| formula | space group | system | functional | result |
|---|---|---|---|---|
| Sn2Cd3SeTe4 | I4/mmm | - | r2SCAN meta-GGA | a-axis length 4.361 angstrom; c-axis length 30.27 angstrom; ρ 6.714 g/cm^3; nearest-neighbor distance averaged over all atoms 2.940 angstrom; Cd–neighbour distance averaged over the 6 closest atoms 3.067 angstrom |
| intermetallic Sr₂Au₄ZnAl₃ | C222 | Pt replacing Au (Pt_Au) (site 1 of 3), 1-in-12 replacement | r2SCAN meta-GGA | a-axis length 6.405 angstrom; b 6.472 angstrom; c-axis length 10.21 angstrom; mean distance between the dopant and its 4 nearest neighbours 2.509 angstrom; ΔV_atom/V_atom -0.695 % |